Calculated properties

Calculations on ZrRhPdAu in Pmmm (-1.6% uniaxial strain along [010]) with HSE06 yield a lowest optical phonon at the zone centre (negative if imaginary) of 109.1 cm⁻¹.
Calculations on rhombohedral Sb in R-3m, No. 166 with HSE12 yield a lowest optical phonon at the zone centre (negative if imaginary) of 136.7 cm⁻¹.